First-principles data

According to ωB97M-V/SMD//B3LYP-D4, the cleavage of the Sn-O bond in SnF₃-OSi(OH)₃ (a model cluster for Sn silicate) by aqueous HF (3 further explicit waters, etchant at 1 mol/L, a path on which the metal first binds the new group) (remark: this method missed its lab check; includes the metal's uptake of water; the metal may hold too few waters; forms with a further bridge, which can be much lower, were left out) has an electronic energy of the product complex relative to the separated reactants of -194.9 kJ/mol.
At the ωB97M-V/SMD//B3LYP-D4 level, cleavage of the Sn–O bond of SnF₃–OSi(OH)₃, a molecular model of tin silicate, by H₂O₂ in aqueous solution with retention of the O–O linkage (3 further explicit waters, etchant at 1 mol/L, a path on which the metal first binds the new group) (remark: this method missed its lab check; includes the metal's uptake of water; the metal may hold too few waters; forms with a further bridge, which can be much lower, were left out) shows an electronic energy of the product complex relative to the separated reactants of -165.9 kJ/mol.
According to ωB97M-V/SMD//B3LYP-D4, H₃O⁺-mediated Si–N hydrolysis in the SiN_x cluster model Si(OH)₃-NHSi(NH₂)₃ in aqueous acid (3 further explicit waters, etchant at 1 mol/L, associative path) (remark: this method missed its lab check) has an electronic energy of the product complex relative to the separated reactants of -125.2 kJ/mol.
According to ωB97M-V/SMD//B3LYP-D4, the cleavage of the Sn-O bond in SnF₃-OSi(OH)₃ (a model cluster for Sn silicate) by aqueous HCl (3 further explicit waters, etchant at 1 mol/L, its parts already together, a path on which the metal first binds the new group) (remark: this method missed its lab check; includes the metal's uptake of water; the metal may hold too few waters; forms with a further bridge, which can be much lower, were left out) has an electronic energy of the product complex relative to the separated reactants of -211.9 kJ/mol.
At the ωB97M-V/SMD//B3LYP-D4 level, the aqueous cleavage of the Si-Si bond of Si(SiH3)(OH)2-SiH3 (a cluster model of silicon) by OH⁻ (4 further explicit waters, etchant at 1 mol/L, associative path) (remark: this method missed its lab check) shows an electronic energy of the product complex relative to the separated reactants of -186.5 kJ/mol.
According to ωB97M-V/SMD//B3LYP-D4, Si-Ge bond breaking by HF₂⁻(aq) in SiGe modeled as a Si(OH)₃-Ge(GeH₃)₃ cluster (3 further explicit waters, etchant at 1 mol/L, associative path) (remark: this method missed its lab check) has an electronic energy of the product complex relative to the separated reactants of -156.4 kJ/mol.
At the ωB97M-V/SMD//B3LYP-D4 level, aqueous Si–N bond cleavage in Si(OH)₃-NHSiF₃ (Si3N4 cluster model) by H2O with the assistance of H₃PO₄ (3 further explicit waters, etchant at 1 mol/L, associative path) (remark: this method missed its lab check) shows an electronic energy of the product complex relative to the separated reactants of -79.9 kJ/mol.
According to ωB97M-V/SMD//B3LYP-D4, Si-H cleavage, SiH(CH₃)₂-H cluster for H-rich SiC or SiCO, OH⁻, aqueous (3 further explicit waters, etchant at 1 mol/L, associative path) (remark: this method missed its lab check) has an electronic energy of the product complex relative to the separated reactants of -99.8 kJ/mol.
At the ωB97M-V/SMD//B3LYP-D4 level, the aqueous cleavage of the Ge-Ge bond of Ge(OH)2-Ge on an edge of a ten-atom cage cut from germanium and capped with H, as on a (100) face (a cluster model of germanium) by OH⁻ (3 further explicit waters, etchant at 1 mol/L, associative path) (remark: this method missed its lab check) shows an electronic energy of the product complex relative to the separated reactants of -50.8 kJ/mol.
According to ωB97M-V/SMD//B3LYP-D4, the aqueous cleavage of the Si-O bond of Si-OH at a corner of the cage Si4O6, whose other corners bear H (a cluster model of SiO2) by HF2⁻ (3 further explicit waters, etchant at 1 mol/L, associative path) (remark: this method missed its lab check) has an electronic energy of the product complex relative to the separated reactants of -84.4 kJ/mol.
At the ωB97M-V/SMD//B3LYP-D4 level, Si–N bond scission by N(CH₃)₄⁺/OH⁻ in water for the Si(NHSiH₃)₂(NH₂)-NH₂ cluster model of silicon nitride (3 further explicit waters, etchant at 1 mol/L, its parts already together, associative path) (remark: this method missed its lab check) shows an electronic energy of the product complex relative to the separated reactants of -116.9 kJ/mol.
At the ωB97M-V/SMD//B3LYP-D4 level, the wet chemical oxidation of the Si-Ge bond in SiGe (cluster model Si(GeH₃)(OH)F-GeH₃) by HO₂⁻ in water (3 further explicit waters, etchant at 1 mol/L, multistep oxidation) (remark: this method missed its lab check) shows an electronic energy of the product complex relative to the separated reactants of -550.4 kJ/mol.
According to ωB97M-V/SMD//B3LYP-D4, the aqueous oxidation of the Si-P bond of Si(OH)3-PH2 (a cluster model of phosphorus-doped silicon) by HO2⁻ (3 further explicit waters, etchant at 1 mol/L, multistep oxidation) (remark: this method missed its lab check) has an electronic energy of the product complex relative to the separated reactants of -488.3 kJ/mol.